Calculated properties

DFT-LDA predicts that CdPbAs2 (space group P-4m2) (remark: doubtful: it includes the strain energy of another functional's geometry) has a formation energy of 0.09 eV/atom.

DFT-LDA gives In3PAs2 (space group P3m1) a formation energy of -0.22 eV/atom.